Calculations on Sr2LaNbO6 (I4/m) with AM05 yield an average electron effective mass of 0.90 m0.
Calculations on MgCdZnS3 (P3m1) with rVV10 yield an average electron effective mass of 0.17 m0.
Calculations on B2NP (P-4m2) with GFN1-xTB (tight binding) yield an average electron effective mass of 0.98 m0.
With vdW-DF2, we obtain for Sc<sub>3</sub>YAl<sub>2</sub>N<sub>6</sub> (P-3m1, No. 164) an average electron effective mass of 0.38 m0.
With DFT-PBEsol, we obtain for YLaAl<sub>2</sub>O<sub>6</sub> (R-3, No. 148) an average electron effective mass of 0.53 m0.
With rev-vdW-DF2, we obtain for CsCuC<sub>2</sub> (P4/mmm, No. 123) an average electron effective mass of 0.45 m0.
When Ga0.4In0.6As (alloy, F-43m) is measured, the electron mass is 0.038 m_e (300 K, n-type, n = 1e18 to 1e19 cm-3, infrared reflectivity). Calculations on In3Ga2As5 (Imm2) with mBJ yield an average electron effective mass of 0.06 m0.
With DFT-PBEsol, we obtain for CdIn<sub>2</sub>SiAs<sub>3</sub>P (Cm, No. 8) an average electron effective mass of 0.03 m0.
With DFT-PBEsol, we obtain for InAlN<sub>2</sub> (P3m1, No. 156) (uniaxial [0001] strain of +1.5%, laterally clamped) an average electron effective mass of 0.13 m0.
Calculations on PbCd<sub>5</sub>Te<sub>3</sub>S<sub>3</sub> (P1, No. 1) with DFT-r2SCAN yield an average electron effective mass of 0.20 m0.
Calculations on RbOsF<sub>6</sub> (R-3m, No. 166) with DFT (LDA) yield an average electron effective mass of 3.41 m0.
Calculations on Na<sub>3</sub>LiBr<sub>4</sub> (Pm-3m, No. 221) with DFT (LDA) yield an average electron effective mass of 0.30 m0.
Calculations on KSnAs (R3m, No. 160) with DFT (LDA) (remark: doubtful) yield an average electron effective mass of 0.08 m0.
Calculations on MgLu2O4 (Cmce) with DFT-PBEsol yield an average electron effective mass of 0.35 m0.
Calculations on La<sub>2</sub>YTl<sub>3</sub>Se<sub>6</sub> (C2/m, No. 12) with DFT-r2SCAN yield an average electron effective mass of 0.78 m0.
Calculations on Pb<sub>2</sub>Zn<sub>2</sub>S<sub>3</sub>Se (P3m1, No. 156) with WC yield an average electron effective mass of 0.38 m0.